## Al2GaAs2Sb (#156)
r2SCAN+rVV10 results
formation energy per atom: -0.40 eV/atom

## Al3InAs2Sb2 (#160)
DFT-r2SCAN results
volume: 27.5 Å3/atom